Task: estimate the DFT-r2SCAN result for Zr2IrPtCu2Al2 [P-4m2].
Answer: mean atomic volume 15.7 Å3/atom

Q: What does r2SCAN+SOC give for the (1 1 0) TiRuRhZn surface [F4̄3m, No. 216] (slab thickness = 6.4 Å)?
A: The density of states N(E) averaged over approximately E_F ± 0.2 eV is 0.561 states/eV per atom.

Task: estimate the r2SCAN+D3(BJ)-ATM result for a Sc atom occupying a Cd lattice site (Sc_{Cd}) in Cu₂CdGeTe₄ [I4̄2m, No. 121] (1 out of 4) (remark: doubtful).
Answer: net magnetic moment of the simulation cell (spin only) 0.281 μB and highest spin magnetic moment among all atomic sites 0.089 μB

Q: What does r2SCAN+rVV10 give for neutral vanadium on the W site (site 1 of 2) in W₂MoVTe₈ [P3m1, No. 156] (36 atoms/cell) (remark: doubtful: the moment doesn't fit the electron count, so bands are partly filled on this k-mesh)?
A: The net magnetic moment of the simulation cell (spin only) is 3.625 μB and the highest spin magnetic moment among all atomic sites is 1.230 μB.